Simulation summary

| crystal | system | method | remark | shortest distance between molybdenum and tantalum atoms on opposite sides of the interface [Å] |
|---|---|---|---|---|
| the coincidence interface of Mo(110) with bcc Ta(110) | matched at 9:8 surface cells, rotated by 19.5°, Ta strained by 1.1% and 1.1% | r²SCAN | an idealized interface; a lower structure may exist; an atom of the conductor has entered the other material | 2.66 |